Simulation summary

We ran B2GP-PLYP-D3(BJ)//ωB97X-D3(BJ) on the reaction BCl$_{2}$I(g) → BCl$_{2}$(g) + I(g) (remark: not checked against measurements) and found that its bond dissociation energy at 0 K is 3.38 eV.